Simulation summary

According to r²SCAN, HoHfN$_2$ (space group P4/mmm) has a rigidity modulus of 169 GPa and a modulus of elasticity of 408 GPa. At the r²SCAN level, chalcopyrite CuGaTe2 (space group I-42d) shows a lowest antisite pair formation energy of 0.81 eV. According to HSE06, Bi$_6$MoO$_{12}$ (space group R$\bar{3}$) has a magnetic moment per atom of 0.0 Bohr magnetons per atom. At the r²SCAN level, sulfur in an interstitial position in Fe$_6$GaB$_2$ (space group Immm) shows a S binding energy (one added atom) of -2.34 eV, a relaxation volume of one S interstitial of 20.0 Å³ and a change in total magnetic moment of the cell on adding one S atom of 1.21 Bohr magnetons. At the r²SCAN level, Ti$_3$C$_2$As (space group P6$_3$/mmc) (face: (1 0 0), rich: As) shows an E$_{surf}$ of the energetically preferred (100) termination in the As-rich limit of 1.78 J m-2 and a (100) work function (most stable termination, As-rich limit) of 4.44 eV. According to r²SCAN+rVV10, HgCd$_3$Se$_4$ (space group P$\bar{4}$3m) has an elongation ratio of the Wulff shape of 1, a flatness of the minimum-surface-energy crystal shape of 1, a weighted surface energy of the Wulff shape of 0.42 J m-2, a formation energy of a 5 nm nanoparticle of -0.503 eV/atom and a sphericity of the equilibrium crystal shape of 0.94. At the r²SCAN level, MnIr$_2$ (space group I4$_1$/amd) shows an average vacancy-set energy of 2.07 eV. According to r²SCAN, K3Pt4In4 (space group I-43m) has a formation energy from the elements of -0.5 eV/atom. At the r²SCAN+D4 level, VS2I2 (space group P-1) shows an exfoliation energy per unit area of 11.1 meV Å⁻². According to an optimally tuned hybrid (PBE-based, with a spin-orbit correction), SrAlGeH (space group P3m1) has a computed optimally tuned hybrid-functional separation between the lowest direct gap and the fundamental gap of 0.64 eV. At the r²SCAN level, a (311) slab of Hf$_6$CN$_2$ (space group P$\bar{3}$1m) shows a workfunction of 3.7 eV. According to r²SCAN+U+rVV10, ZrMoO$_4$ (space group P2/c) has a computed band gap of 1.2 eV. According to PBEsol, Cu3As (space group I-43d) has a magnetic moment per atom of 0.0 Bohr magnetons per atom. At the r²SCAN+rVV10 level, the (101) surface of gamma-TiAl (space group P4/mmm) shows a surface energy σ of 2.1 J m-2. At the r²SCAN+rVV10 level, CdSnP$_2$ chalcopyrite shows a lowest antisite pair formation energy of 0.97 eV. According to HSE06, Ag$_2$MgSiSe$_4$ (space group Pc) has a computed smallest direct gap of 2.37 eV, a computed band gap with SOC of 2.29 eV, a density of 4.77 g cm⁻³ and a signed distance to the hull of all other phases (positive above) of -4 meV atom⁻¹.